Calculated properties

compound  symmetry  method  result
Y3Al2  P4/mbm  r2SCAN meta-GGA  avg. Bader vol. (Y) 21.2 Å3; avg. Bader vol. (Al) 35.3 Å3
Ce2PS  I41/amd  r2SCAN meta-GGA  avg. Bader vol. (Ce) 21.5 Å3; avg. Bader vol. (P) 30.8 Å3; avg. Bader vol. (S) 28.0 Å3
O3Ti2  C2/m  r2SCAN+U  avg. Bader vol. (Ti) 8.3 Å3; avg. Bader vol. (O) 13.0 Å3
Rb2KMg2F7  I4/mmm  r2SCAN meta-GGA  avg. Bader vol. (Rb) 24.1 Å3; avg. Bader vol. (K) 17.0 Å3; avg. Bader vol. (Mg) 4.5 Å3; avg. Bader vol. (F) 14.5 Å3
Sb2Se  Cmm2  r2SCAN+rVV10  avg. Bader vol. (Sb) 27.5 Å3; avg. Bader vol. (Se) 29.7 Å3
Au5F21Y2  P2/c  r2SCAN meta-GGA  avg. Bader vol. (Y) 11.6 Å3; avg. Bader vol. (Au) 18.6 Å3; avg. Bader vol. (F) 14.1 Å3
Fe2Mn  C2/m  r2SCAN meta-GGA  avg. Bader vol. (Mn) 11.9 Å3; avg. Bader vol. (Fe) 12.5 Å3
ThMn12-type YFe12  I4/mmm  r2SCAN meta-GGA  avg. Bader vol. (Y) 14.3 Å3; avg. Bader vol. (Fe) 13.1 Å3